DFT results

r2SCAN meta-GGA predicts that Bi7Zn16InV8O48 in P1 has a density of 6.13 g/cm³, an energy above competing phases of 15 meV/atom and a cohesive energy of 4.62 eV/atom.
r2SCAN meta-GGA predicts that Ca2Au3 in Immm has a density of 9.65 g/cm³, an energy above competing phases of 12 meV/atom, a cohesive energy of 3.69 eV/atom and a states at Fermi level of 0.38 per eV per atom.